DFT results

YScSi₄CN₆ in No. 186 by r2SCAN shifted to the HSE06 gap => static refractive index n(0) 2.30, clamped-ion dielectric permittivity ε(∞) 5.29, refractive index at 589 nm 2.38, birefringence Δn at long wavelengths 0.038, birefringence at a wavelength of 589 nm 0.055, constringence 20
K2NaCo2F7 in C2 by r2SCAN+U shifted to the HSE06 gap => static refractive index n(0) 1.45, clamped-ion dielectric permittivity ε(∞) 2.10, refractive index at 589 nm 1.46, birefringence Δn at long wavelengths 0.003, birefringence at a wavelength of 589 nm 0.003, constringence 73
CmHI₂ in No. 160 by r2SCAN+rVV10 shifted to the HSE06 gap => static refractive index n(0) 2.28, clamped-ion dielectric permittivity ε(∞) 5.21, refractive index at 589 nm 2.37, birefringence Δn at long wavelengths 0.018, birefringence at a wavelength of 589 nm 0.027, constringence 20
RbNaGeO₃ in No. 33 by r2SCAN shifted to the HSE06 gap => static refractive index n(0) 1.65, clamped-ion dielectric permittivity ε(∞) 2.73, refractive index at 589 nm 1.67, birefringence Δn at long wavelengths 0.041, birefringence at a wavelength of 589 nm 0.042, constringence 48
Pb₂(CN₂)Cl₂ in No. 12 by r2SCAN shifted to the HSE06 gap => static refractive index n(0) 2.20, clamped-ion dielectric permittivity ε(∞) 4.85, refractive index at 589 nm 2.30, birefringence Δn at long wavelengths 0.411, birefringence at a wavelength of 589 nm 0.475, constringence 16
Li₂VO(P₂O₇) in No. 14 by r2SCAN+U shifted to the HSE06 gap => static refractive index n(0) 1.70, clamped-ion dielectric permittivity ε(∞) 2.88, refractive index at 589 nm 1.72, birefringence Δn at long wavelengths 0.068, birefringence at a wavelength of 589 nm 0.075, constringence 49
Cu₂CoGeSe₄ in No. 82 by r2SCAN shifted to the HSE06 gap => static refractive index n(0) 3.30, clamped-ion dielectric permittivity ε(∞) 10.9, refractive index at 589 nm 3.99, birefringence Δn at long wavelengths 0.044, birefringence at a wavelength of 589 nm 0.672, absorption threshold for vertical transitions at α = 1 μm⁻¹ 1.48 eV
Rb₂MnSnS₄ in No. 82 by r2SCAN+rVV10 shifted to the HSE06 gap => static refractive index n(0) 2.10, clamped-ion dielectric permittivity ε(∞) 4.42, refractive index at 589 nm 2.22, birefringence Δn at long wavelengths 0.144, birefringence at a wavelength of 589 nm 0.155, constringence 9.8